DFT results

Formula & Space group & System & Method & Remark & Result \\
\hline
Σ7 (21-30) twin boundary in WC-type WC & - & - & PBEsol with spin–orbit coupling + Landauer transport & the same calculation in r2SCAN missed its lab check on pure metals' clean boundaries & resistance-area product 13.7 fΩ m²; average probability of electron reflection 78.9 %; Landauer–Büttiker conductance per unit area 0.05769 ×10¹⁵ S/m² \\
an isolated pair of neutral Co and I atoms & - & lowest electronic state found, head-on collision, by centre-of-mass energy & scalar-relativistic CCSD(T) & not checked against measurements & closest-approach distance at 1 eV 1.847 Å; closest-approach distance at 3 eV 1.760 Å; closest-approach distance at 10 eV 1.588 Å; closest-approach distance at 30 eV 1.368 Å; closest-approach distance at 100 eV 1.098 Å \\
a shorted capacitor of polar (Pca21) ZrO2 (001) between Nb(110) electrodes & - & 8 cation planes thick, bcc Nb strained to fit the film, abrupt single-domain model, polarization counted from cubic fluorite & TASK on r2SCAN+rVV10 geometries & the same calculation in r2SCAN+rVV10 missed its lab check; includes any change in the interface's bonding & switching-induced shift of the electron injection barrier (P away from minus toward the electrode) 0.36 eV \\
α-Si3N4 & P31c & Cd on Si's site, on the 6c site with 4 N neighbours at a mean 1.73 Å & r²SCAN & the spin is unsure & number of unpaired electrons (q = 0) 2; number of unpaired electrons (q = -1) 1; number of unpaired electrons (q = -2) 0.0; m_loc(Cd), q = 0, PAW-sphere projection 0.05 Bohr magnetons \\